Calculated properties

gallium nitride GaN in P6_3mc, #186, wurtzite structure, in compression along [0001], other stresses relaxed
functional: r²SCAN
stored elastic energy at 12% strain in compression: 172.1 meV atom⁻¹
stored elastic energy at 12.8% strain in compression: 193.2 meV atom⁻¹
stored elastic energy at 14% strain in compression: 222.5 meV atom⁻¹
stored elastic energy at 16% strain in compression: 269.3 meV atom⁻¹

aluminum oxide Al2O3 in R-3c, #167, corundum-type structure, in shear on (0001) along [-1100], other stresses relaxed
functional: r²SCAN
elastic strain energy per atom at a shear strain of 1.4%: 0.8 meV atom⁻¹
elastic strain energy per atom at a shear strain of 3.5%: 4.9 meV atom⁻¹
elastic strain energy per atom at a shear strain of 7%: 19.6 meV atom⁻¹
elastic strain energy per atom at a shear strain of 10.5%: 43.5 meV atom⁻¹
elastic strain energy per atom at a shear strain of 14%: 75.7 meV atom⁻¹
elastic strain energy per atom at a shear strain of 17.5%: 114.3 meV atom⁻¹

InP in F-43m, in biaxial tension in (100), equal strains in the plane, free along its normal
functional: r²SCAN
stored elastic energy when biaxially strained by 23%: 485.1 meV atom⁻¹
stored elastic energy when biaxially strained by 24%: 485.4 meV atom⁻¹

RuAl in Pm-3m, in shear on (110) along [1-11], other stresses relaxed
functional: r²SCAN
remark: past the first instability in r2SCAN
elastic strain energy per atom at a shear strain of 21%: 175.6 meV atom⁻¹
elastic strain energy per atom at a shear strain of 24.5%: 230.1 meV atom⁻¹
elastic strain energy per atom at a shear strain of 28%: 285.8 meV atom⁻¹

gallium arsenide GaAs in F-43m, #216, ordered substitutional alloy with S occupying 1/8 of the As sites, neutral Ga8As7S cell of symmetry F-43m, in tension along [111], other stresses relaxed
functional: r²SCAN
elastic strain energy per atom under a tensile strain of 1%: 0.7 meV atom⁻¹
elastic strain energy per atom under a tensile strain of 2.5%: 4.4 meV atom⁻¹
elastic strain energy per atom under a tensile strain of 5%: 17.0 meV atom⁻¹
elastic strain energy per atom under a tensile strain of 7.5%: 37.8 meV atom⁻¹
elastic strain energy per atom under a tensile strain of 10%: 65.3 meV atom⁻¹
elastic strain energy per atom under a tensile strain of 11.2%: 80.9 meV atom⁻¹

BN in P6_3/mmc, #194, layered hexagonal structure, in tension along [0001], other stresses relaxed
functional: r2SCAN+rVV10
elastic strain energy per atom under a tensile strain of 1%: 0.1 meV atom⁻¹
elastic strain energy per atom under a tensile strain of 2.5%: 0.6 meV atom⁻¹
elastic strain energy per atom under a tensile strain of 5%: 2.1 meV atom⁻¹
elastic strain energy per atom under a tensile strain of 7.5%: 4.3 meV atom⁻¹
elastic strain energy per atom under a tensile strain of 10%: 6.9 meV atom⁻¹
elastic strain energy per atom under a tensile strain of 12.5%: 9.8 meV atom⁻¹

SiC in F-43m, #216, in tension along [111], other stresses relaxed
functional: r²SCAN
elastic strain energy per atom under a tensile strain of 1%: 1.8 meV atom⁻¹
elastic strain energy per atom under a tensile strain of 2.5%: 11.0 meV atom⁻¹
elastic strain energy per atom under a tensile strain of 5%: 42.1 meV atom⁻¹
elastic strain energy per atom under a tensile strain of 7.5%: 90.4 meV atom⁻¹
elastic strain energy per atom under a tensile strain of 10%: 152.2 meV atom⁻¹
elastic strain energy per atom under a tensile strain of 12.5%: 223.6 meV atom⁻¹

Ge in Fd-3m, #227, in compression along [100], other stresses relaxed
functional: r²SCAN
stored elastic energy at 12% strain in compression: 95.0 meV atom⁻¹
stored elastic energy at 14% strain in compression: 124.3 meV atom⁻¹
stored elastic energy at 16% strain in compression: 155.6 meV atom⁻¹
stored elastic energy at 18% strain in compression: 187.8 meV atom⁻¹
stored elastic energy at 20% strain in compression: 220.9 meV atom⁻¹
stored elastic energy at 22% strain in compression: 254.0 meV atom⁻¹

aluminum nitride AlN in P6_3mc, #186, ordered substitutional alloy with Ga occupying 1/2 of the Al sites, wurtzite structure, neutral AlGaN2 cell of symmetry P3m1, Ga fills whole (0001) planes, in tension along [0001], other stresses relaxed
functional: r²SCAN
elastic strain energy per atom under a tensile strain of 1%: 1.2 meV atom⁻¹
elastic strain energy per atom under a tensile strain of 2.5%: 7.7 meV atom⁻¹
elastic strain energy per atom under a tensile strain of 5%: 30.9 meV atom⁻¹
elastic strain energy per atom under a tensile strain of 7.5%: 68.2 meV atom⁻¹
elastic strain energy per atom under a tensile strain of 10%: 117.6 meV atom⁻¹
elastic strain energy per atom under a tensile strain of 12.5%: 176.1 meV atom⁻¹

ZrO2 in P42/nmc, tetragonal structure, in shear on (010) along [001], other stresses relaxed
functional: r²SCAN
elastic strain energy per atom at a shear strain of 5.7%: 2.3 meV atom⁻¹
elastic strain energy per atom at a shear strain of 6.1%: 2.5 meV atom⁻¹
elastic strain energy per atom at a shear strain of 7%: 2.9 meV atom⁻¹

cadmium telluride CdTe in F-43m, #216, in tension along [100], other stresses relaxed
functional: r²SCAN
elastic strain energy per atom under a tensile strain of 15%: 68.6 meV atom⁻¹
elastic strain energy per atom under a tensile strain of 17.5%: 94.9 meV atom⁻¹
elastic strain energy per atom under a tensile strain of 20%: 125.6 meV atom⁻¹
elastic strain energy per atom under a tensile strain of 22.5%: 160.7 meV atom⁻¹
elastic strain energy per atom under a tensile strain of 25%: 200.0 meV atom⁻¹
elastic strain energy per atom under a tensile strain of 27.5%: 243.4 meV atom⁻¹

lithium tantalum oxide LiTaO3 in R3c, #161, LiNbO3-type structure, in uniaxial strain normal to (11-20), lateral lattice held
functional: r²SCAN
elastic strain energy per atom under a tensile strain of 1.2%: 0.9 meV atom⁻¹
elastic strain energy per atom under a tensile strain of 3%: 6.3 meV atom⁻¹
elastic strain energy per atom under a tensile strain of 6%: 24.3 meV atom⁻¹
elastic strain energy per atom under a tensile strain of 7.5%: 36.4 meV atom⁻¹
elastic strain energy per atom under a tensile strain of 8.1%: 41.8 meV atom⁻¹
elastic strain energy per atom under a tensile strain of 9%: 49.2 meV atom⁻¹

NiSi in Pnma, MnP-type structure, axes b < a < c, in compression along [100], other stresses relaxed
functional: r²SCAN
stored elastic energy at 12% strain in compression: 134.0 meV atom⁻¹
stored elastic energy at 12.5% strain in compression: 147.0 meV atom⁻¹
stored elastic energy at 12.8% strain in compression: 153.5 meV atom⁻¹
stored elastic energy at 13% strain in compression: 158.1 meV atom⁻¹
stored elastic energy at 14% strain in compression: 184.8 meV atom⁻¹

titanium silicide TiSi2 in Fddd, #70, C54 structure, axes b < a < c, in biaxial tension in (100), equal strains in the plane, free along its normal
functional: r²SCAN
stored elastic energy when biaxially strained by 0.8%: 2.6 meV atom⁻¹
stored elastic energy when biaxially strained by 2%: 15.4 meV atom⁻¹
stored elastic energy when biaxially strained by 4%: 57.7 meV atom⁻¹
stored elastic energy when biaxially strained by 6%: 121.6 meV atom⁻¹
stored elastic energy when biaxially strained by 8%: 202.3 meV atom⁻¹

titanium nitride TiN in Fm-3m, #225, in compression along [100], other stresses relaxed
functional: r²SCAN
stored elastic energy at 12% strain in compression: 400.7 meV atom⁻¹

intermetallic NiAl in Pm-3m, #221, in hydrostatic tension
functional: r²SCAN
E_strain at 0.8% mean linear strain: 3.6 meV atom⁻¹
E_strain at 2% mean linear strain: 21.9 meV atom⁻¹
E_strain at 4% mean linear strain: 81.7 meV atom⁻¹
E_strain at 6% mean linear strain: 172.6 meV atom⁻¹
E_strain at 8% mean linear strain: 288.6 meV atom⁻¹

Ru in P6_3/mmc, #194, in compression along [0001], other stresses relaxed
functional: r²SCAN
stored elastic energy at 12% strain in compression: 407.7 meV atom⁻¹
stored elastic energy at 14% strain in compression: 542.0 meV atom⁻¹
stored elastic energy at 16% strain in compression: 684.7 meV atom⁻¹
stored elastic energy at 18% strain in compression: 811.4 meV atom⁻¹

gallium oxide Ga2O3 in C2/m, #12, β-gallia-type structure, axes b < c < a, β = 104°, in hydrostatic tension
functional: r²SCAN
remark: past the peak, where the crystal may have given way; past the first instability in r2SCAN
E_strain at 5% mean linear strain: 90.4 meV atom⁻¹

SiO2 in P3121, α-quartz structure, in biaxial tension in (0001), equal strains in the plane, free along its normal
functional: r²SCAN
stored elastic energy when biaxially strained by 0.8%: 0.4 meV atom⁻¹
stored elastic energy when biaxially strained by 2%: 2.7 meV atom⁻¹
stored elastic energy when biaxially strained by 4%: 10.5 meV atom⁻¹
stored elastic energy when biaxially strained by 5%: 16.1 meV atom⁻¹
stored elastic energy when biaxially strained by 5.5%: 19.3 meV atom⁻¹
stored elastic energy when biaxially strained by 6%: 22.7 meV atom⁻¹

Ir in Fm-3m, #225, in shear on (110) along [001], other stresses relaxed
functional: r²SCAN
elastic strain energy per atom at a shear strain of 1.4%: 2.4 meV atom⁻¹
elastic strain energy per atom at a shear strain of 3.5%: 15.0 meV atom⁻¹
elastic strain energy per atom at a shear strain of 7%: 59.1 meV atom⁻¹
elastic strain energy per atom at a shear strain of 10.5%: 130.3 meV atom⁻¹

molybdenum silicide MoSi2 in I4/mmm, #139, C11b structure, in shear on (001) along [100], other stresses relaxed
functional: r²SCAN
elastic strain energy per atom at a shear strain of 28%: 570.4 meV atom⁻¹

C in Fd-3m, in compression along [110], other stresses relaxed
functional: r²SCAN
stored elastic energy at 22.8% strain in compression: 1791.6 meV atom⁻¹
stored elastic energy at 24% strain in compression: 2002.2 meV atom⁻¹
stored elastic energy at 24.5% strain in compression: 2091.0 meV atom⁻¹
stored elastic energy at 25% strain in compression: 2175.0 meV atom⁻¹
stored elastic energy at 26% strain in compression: 2310.5 meV atom⁻¹

Si in Fd-3m, #227, ordered substitutional alloy with Sn occupying 1/8 of the Si sites, neutral Si7Sn cell of symmetry P-43m, in tension along [111], other stresses relaxed
functional: r²SCAN
elastic strain energy per atom under a tensile strain of 1%: 1.1 meV atom⁻¹
elastic strain energy per atom under a tensile strain of 2.5%: 7.0 meV atom⁻¹
elastic strain energy per atom under a tensile strain of 5%: 27.3 meV atom⁻¹
elastic strain energy per atom under a tensile strain of 7.5%: 59.4 meV atom⁻¹
elastic strain energy per atom under a tensile strain of 10%: 101.6 meV atom⁻¹
elastic strain energy per atom under a tensile strain of 12.5%: 152.0 meV atom⁻¹

La2O3 in P-3m1, A-type structure, in shear on (0001) along [-12-10], other stresses relaxed
functional: r²SCAN
remark: the indices depend on the axes' setting, which may be turned 180° about c from the usual one
elastic strain energy per atom at a shear strain of 21%: 70.2 meV atom⁻¹